{"formula": "clean Mo(110)", "case": "band of the C-H stretch of CH2 bonded to two Mo and O (the higher in wavenumber of 2 such; one mode per cell) at the reacting site after the step OMe* → H2C=O* + H* (earlier: OMe is adsorbed alone), in-plane cell area of 1.1 nm²", "xc": "DFT (PBEsol)", "remark": "the product may have lower forms", "mean length of the stretching bonds [Å]": 1.109}
{"formula": "OH-terminated α-cristobalite SiO2(101) with 4.9 single Si-OH groups per nm²", "case": "band of the Si-O stretch of OH bonded to Si (mixed with the bend of OH bonded to Si; motion of the slab's own bonds; 7 modes per cell) at the reacting site before the step O-SiMe3* + BCl3 → O-BCl2* + SiMe3Cl (earlier: SiMe3(NMe2) binds at O-H and loses NMe2 as HNMe2), in-plane cell area of 1.6 nm²", "xc": "r2SCAN+rVV10", "mean length of the stretching bonds [Å]": 1.631, "Cartesian force constant between the bond's two atoms (along the bond) [eV/Å²]": 26.2, "share of the named motion in the band [%]": 58}
{"formula": "clean W(110)", "case": "band of the W-O stretch of O bonded to Mo and W (mixed with the Mo-O stretch of O bonded to Mo and W; one mode per cell) at the reacting site before the step MoO2Cl* → MoO2* + Cl* (earlier: MoO2Cl2 dissociates at its bond to Cl), in-plane cell area of 1.1 nm²", "xc": "r2SCAN+rVV10", "remark": "other bonds also changed, which the equation doesn't show", "mean length of the stretching bonds [Å]": 1.935, "Cartesian force constant between the bond's two atoms (along the bond) [eV/Å²]": 10.9, "share of the named motion in the band [%]": 56}
{"formula": "otherwise H-terminated Si(110)", "case": "band of the symmetric Ge-H stretch of GeH3 bonded to Si (mixed with the symmetric Ge-H stretch of GeH3 bonded to Ge; one mode per cell) at the reacting site after the step Ge2H6(g) → GeH3* + GeH3* (at two bonded surface atoms (bare Si and bare Ge)), in-plane cell area of 1.3 nm²", "xc": "rev-vdW-DF2", "remark": "the product may have lower forms", "mean length of the stretching bonds [Å]": 1.545}
{"formula": "amorphous HfO2 with 6.7 OH per nm²", "case": "band of the antisymmetric Hf-O stretch of OH bonded to two Hf (one mode per cell) at the reacting site after the step O-H* + HfCl4 → O-HfCl3* + HCl, 1.2 nm² cell", "xc": "r2SCAN+rVV10", "remark": "one small patch, and a learned potential made the glass; the product may have lower forms", "mean length of the stretching bonds [Å]": 2.124, "Cartesian force constant between the bond's two atoms (along the bond) [eV/Å²]": 8.2, "share of the named motion in the band [%]": 77}
{"formula": "a-InGaZnO4 with 6.9 surface OH sites per nm²", "case": "band of the Ga-O stretch of OH bonded to Ga (mixed with the rock of CH3 bonded to Ga; the higher in wavenumber of 2 such; one mode per cell) at the reacting site before the step O-GaMe2* + H2O → O-GaMe(OH)* + CH4 (earlier: GaMe3 binds at O-H and loses Me as CH4), in-plane cell area of 1.2 nm²", "xc": "r2SCAN+rVV10", "remark": "one small patch, and a learned potential made the glass", "mean length of the stretching bonds [Å]": 1.784, "Cartesian force constant between the bond's two atoms (along the bond) [eV/Å²]": 20.3, "share of the named motion in the band [%]": 60}
{"formula": "clean Ir(111)", "case": "band of the C-C stretch of CH bonded to two C and Ru (the lower in wavenumber of 2 such; one mode per cell) at the reacting site after the step RuCp2 → Ru(C5H5)* + C5H5*, in-plane cell area of 1.0 nm²", "xc": "DFT (PBEsol)", "remark": "the product may have lower forms", "mean length of the stretching bonds [Å]": 1.429}
{"formula": "(0001)-oriented α-Al2O3 with a hydroxylated surface (15.3 bridging OH sites/nm²)", "case": "band of the symmetric C-H stretch of CH3 bonded to Si (2 modes per cell) at the reacting site before the step O-H* + O-SiMe2(NMe2)* → (O)2SiMe2* + HNMe2 (earlier: SiMe2(NMe2)2 binds at O-H and loses NMe2 as HNMe2), in-plane cell area of 1.4 nm²", "xc": "r2SCAN+rVV10", "mean length of the stretching bonds [Å]": 1.095, "Cartesian force constant between the bond's two atoms (along the bond) [eV/Å²]": 29.9}
{"formula": "hydroxylated monoclinic ZrO2(001), with 7.5 bridging OH per nm²", "case": "band of the Mo-O stretch of O bonded to Mo and Zr (one mode per cell) at the reacting site after the step O-H* + MoO2Cl2 → O-MoO2Cl* + HCl, 1.1 nm² cell", "xc": "r2SCAN+rVV10", "remark": "the product may have lower forms", "mean length of the stretching bonds [Å]": 1.747, "Cartesian force constant between the bond's two atoms (along the bond) [eV/Å²]": 35.4}
{"formula": "4H-SiC(0001) with 1 ML of OH atop the surface Si atoms", "case": "band of the Si-O stretch of OH bonded to Si (mixed with the motion of the slab's own bonds; bend of OH bonded to Si; 7 modes per cell) at the reacting site after the step O-H* + MoO2Cl2 → O-MoO2Cl* + HCl, in-plane cell area of 1.0 nm²", "xc": "rev-vdW-DF2", "remark": "an idealized termination; the product may have lower forms", "mean length of the stretching bonds [Å]": 1.665}
{"formula": "NH2/NH-terminated β-Si3N4(0001) (6.0 NH2 nm⁻², 6.0 NH nm⁻²)", "case": "band of the symmetric C-H stretch of CH2 bonded to C and N (mixed with the C-H stretch of CH3 bonded to N; one mode per cell) at the reacting site after the step N-Hf(NH2)(NEtMe)2* + NH3 → N-Hf(NH2)2(NEtMe)* + HNEtMe (earlier: Hf(NEtMe)4 binds at N-H and loses NEtMe as HNEtMe, then NH3 replaces the grafted group's NEtMe with NH2, releasing HNEtMe), in-plane cell area of 1.5 nm²", "xc": "rev-vdW-DF2", "remark": "the product may have lower forms", "mean length of the stretching bonds [Å]": 1.116}
{"formula": "clean Ru(0001)", "case": "band of the W-Cl stretch of Cl bonded to W (one mode per cell) at the reacting site after the step WCl4* → WCl3* + Cl* (earlier: WCl5 dissociates at its bond to Cl), in-plane cell area of 1.0 nm²", "xc": "DFT (PBEsol)", "remark": "the product may have lower forms", "mean length of the stretching bonds [Å]": 2.307}
{"formula": "clean Si0.5Ge0.5(001)-2×1", "case": "band of the antisymmetric B-H stretch of BH2 bonded to Si (one mode per cell) at the reacting site after the step BH3(g) → BH2* + H* (at the two atoms of one dimer (bare Si and bare Si)), in-plane cell area of 2.5 nm²", "xc": "r2SCAN+rVV10", "remark": "the product may have lower forms", "mean length of the stretching bonds [Å]": 1.194, "Cartesian force constant between the bond's two atoms (along the bond) [eV/Å²]": 22.1}
{"formula": "hydroxylated hexagonal La2O3(0001), with 10.0 OH per nm²", "case": "band of the O-H stretch of weakly hydrogen-bonded OH bonded to three La (the higher in wavenumber of 2 such; 2 modes per cell) at the reacting site before the step O-H* + MoO2Cl2 → O-MoO2Cl* + HCl, 1.2 nm² cell", "xc": "DFT (PBEsol)", "remark": "one of several forms of this termination", "mean length of the stretching bonds [Å]": 0.979}
{"formula": "zinc-blende ZnS(110), with one H2S for each top Zn, a third of them split into SH and H", "case": "band of the Mo-O stretch of O bonded to Mo (the higher in wavenumber of 2 such; one mode per cell) at the reacting site after the step S-H* + MoO2Cl2 → S-MoO2Cl* + HCl, 1.2 nm² cell", "xc": "rev-vdW-DF2", "remark": "the product may have lower forms", "mean length of the stretching bonds [Å]": 1.697}
{"formula": "hydrogen-terminated germanium (100)-(2×1) with one hydrogen atom at each end of every dimer", "case": "band of the Ge-N stretch of N bonded to two C and Ge (mixed with the symmetric N-C stretch of CH3 bonded to N; one mode per cell) at the reacting site after the step Ge-H* + SiMe3(NMe2) → Ge-NMe2* + SiHMe3, in-plane cell area of 1.3 nm²", "xc": "r2SCAN+rVV10", "remark": "the product may have lower forms", "mean length of the stretching bonds [Å]": 1.862, "Cartesian force constant between the bond's two atoms (along the bond) [eV/Å²]": 14.6, "share of the named motion in the band [%]": 61}
{"formula": "otherwise clean Si0.75Ge0.25(001)-2×1", "case": "band of the Si-H stretch of SiH bonded to three Si (one mode per cell) at the reacting site before the step Cl* + H* → HCl(g) (at neighbouring atoms of two dimers in one row (Si-Cl and Si-H)), in-plane cell area of 2.4 nm²", "xc": "rev-vdW-DF2", "mean length of the stretching bonds [Å]": 1.502}
{"formula": "TiN(111) with a full layer of O on the sites of the next N layer and H on one O in three", "case": "band of the antisymmetric C-H stretch of CH3 bonded to Si (6 modes per cell) at the reacting site after the step O-H* + SiMe3(NMe2) → O-SiMe3* + HNMe2, in-plane cell area of 0.9 nm²", "xc": "rev-vdW-DF2", "remark": "an idealized termination; the product may have lower forms", "mean length of the stretching bonds [Å]": 1.102}
{"formula": "clean Co(0001)", "case": "band of the Mo-Cl stretch of Cl bonded to Mo (one mode per cell) at the reacting site after the step MoO2Cl2 → MoOCl2* + O*, in-plane cell area of 0.8 nm²", "xc": "DFT (PBEsol)", "remark": "the product may have lower forms", "mean length of the stretching bonds [Å]": 2.262}